We ran RPA@r2SCAN on orthorhombic Li₉SbAs₂ (space group No. 71) and found that its formation energy is -0.77 eV per atom.
We ran r2SCAN+D3(BJ)-ATM on cubic NbMo₃ (space group No. 225) and found that its formation energy is -0.09 eV per atom.
We ran DFT-PBEsol on tetragonal FeRh₅Pt₄ (space group No. 123) (remark: not the ground state) and found that its formation energy is -0.03 eV per atom.
When trigonal Pd₃AgCuAu₃In₄ (space group No. 156) is calculated with DFT-r2SCAN, the formation energy is -0.26 eV per atom.